First-principles data

Q: What does RPBE ΔSCF on r²SCAN+rVV10 geometries give for a surface Al atom (bonded to 8 Al, and to W of the adsorbate; 0.1 Å below the adsorbate-free surface's top heavy atom) beside the adsorbed product of the step WCl4* → WCl3* + Cl* (earlier: WCl5 dissociates at its bond to Cl) on bare Al(111) (coverage 0.91 per nm²) (remark: its lab check passed, but had no case like this; the product may have lower forms)?
A: The Al 2p3/2 core-level binding energy relative to E_F (calibrated against one experimental peak) is 72.31 eV and the Al 2p3/2 chemical shift referenced to the substrate's own Al 2p3/2 line is -0.33 eV.

Q: What does HSE06 ΔSCF on r²SCAN+rVV10 geometries give for a surface Al atom (bonded to 3 O, and to N of the adsorbate; 0.4 Å above the adsorbate-free surface's top heavy atom; one of 3 alike) beside intact adsorbed Al(NMe2)3 on clean α-Al₂O₃(0001) (coverage 0.73 × 10¹⁴ cm⁻²) (remark: its lab check passed, but had no case like this; partly dissociated, with a bond stretched by over 18%; its calibration, in a metal, may not carry over)?
A: The Al 2p3/2 BE (vs. E_vac of the adsorbate-free surface, one-point calibration to experiment) is 78.29 eV.